First-principles data

r²SCAN+rVV10 gives BaCo₂Si₂ (barium cobalt silicide) [I4/mmm] an electronic DOS in a window of about ±0.4 eV centered on the Fermi energy of 0.404 states/eV per atom. r²SCAN+rVV10 gives a neutral tantalum monovacancy (VTa) (next to 6 Se) in Se₂TaTe₂W [P3m1] (36-atom supercell) (remark: doubtful: the cells may differ in a second way, such as a distortion that only some of them made, so their differences needn't come from the stated change) an electronic DOS in a window of about ±0.4 eV centered on the Fermi energy of 0.376 states/eV per atom. r²SCAN+D3(BJ)-ATM gives a neutral interstitial hydrogen atom (Hᵢ) in Ti₆TaAlC₄ (titanium tantalum aluminum carbide) [P6̄m2] (48-atom supercell) an electronic DOS in a window of about ±0.4 eV centered on the Fermi energy of 0.433 states/eV per atom. HSE06 predicts that ZrTaCo4 [F-43m] has an electronic DOS in a window of about ±0.4 eV centered on the Fermi energy of 0.524 states/eV per atom, a spin polarisation near the Fermi level of 39.12 % and a largest atomic spin magnetic moment of 1.842 μB. HSE06+D3(BJ) gives a neutral chlorine monovacancy (VCl) in ClHSc [R3̄m] (24-atom supercell) an electronic DOS in a window of about ±0.4 eV centered on the Fermi energy of 0.145 states/eV per atom. PBEsol gives tin on the aluminum site (SnAl) in intermetallic ZrRhAl₂ [P4/mmm] (on 1 of 16 sublattice sites) an electronic DOS in a window of about ±0.4 eV centered on the Fermi energy of 0.552 states/eV per atom. r²SCAN gives bromine on the selenium site (BrSe) (site 1 of 4) in 6R-tantalum(IV) selenide (on 1 of 16 sublattice sites) an electronic DOS in a window of about ±0.4 eV centered on the Fermi energy of 0.573 states/eV per atom. HSE03 gives a neutral lanthanum-on-tellurium antisite (LaTe) (next to 4 Ca and 2 La) in CaLa₄Te₅ (calcium lanthanum telluride) [I4/mmm] (50-atom supercell) an electronic DOS in a window of about ±0.4 eV centered on the Fermi energy of 0.515 states/eV per atom. r²SCAN-L gives BaSi₂ (barium silicide) [P6/mmm] an electronic DOS in a window of about ±0.4 eV centered on the Fermi energy of 0.555 states/eV per atom. r²SCAN gives intermetallic Au₃Ag₅In₄ [P3m1] an electronic DOS in a window of about ±0.4 eV centered on the Fermi energy of 0.288 states/eV per atom. r²SCAN predicts that a neutral gallium monovacancy (VGa) in Cu₂MnGaSe₄ (copper manganese gallium selenide) [I4̄2m] (32-atom supercell) has an electronic DOS in a window of about ±0.4 eV centered on the Fermi energy of 0.470 states/eV per atom, a spin polarisation near the Fermi level of 52.92 %, a total spin moment per cell of 13.01 μB and a largest atomic spin magnetic moment of 4.234 μB. PBEsol predicts that a neutral titanium-on-tellurium antisite (TiTe) in Ti₃Te (titanium telluride) [Pm3̄n] (32-atom supercell) has an electronic DOS in a window of about ±0.4 eV centered on the Fermi energy of 1.402 states/eV per atom. r²SCAN predicts that yttrium on the scandium site (YSc) in intermetallic ScRhIn₅ [P4/mmm] (on 1 of 4 sublattice sites) has an electronic DOS in a window of about ±0.4 eV centered on the Fermi energy of 0.321 states/eV per atom. LDA gives tin on the silicon site (SnSi) in Rh₂Si (rhodium silicide) [Pnma] (on 1 of 8 sublattice sites) an electronic DOS in a window of about ±0.4 eV centered on the Fermi energy of 0.688 states/eV per atom. BLYP predicts that a neutral Mn interstitial in BaCuMnSe3 [Cmcm] (36-atom cell) has an electronic DOS in a window of about ±0.4 eV centered on the Fermi energy of 0.315 states/eV per atom, a spin polarisation near the Fermi level of 88.92 %, a total spin moment per cell of 31 μB and a largest atomic spin magnetic moment of 4.023 μB. r²SCAN gives La₂Ni₄AgGe₃ (lanthanum nickel silver germanide) [C222] an electronic DOS in a window of about ±0.4 eV centered on the Fermi energy of 0.683 states/eV per atom.